How well do first-principles methods describe Sm3Co11B4 (P6/mmm)?

### Lattice constant c
| source | value | notes |
|---|---|---|
| PBE | 9.714 Å | calculated |
| experiment | 9.796 Å | Ce3Co11B4 type, 298 K |
| experiment | 9.797 Å | Ce3Co11B4 type, 298 K |
| experiment | 9.799 Å | Ce3Co11B4 type, 298 K |

### Lattice constant a
| source | value | notes |
|---|---|---|
| PBE | 5.09 Å | calculated |
| experiment | 5.092 Å | Ce3Co11B4 type, 298 K |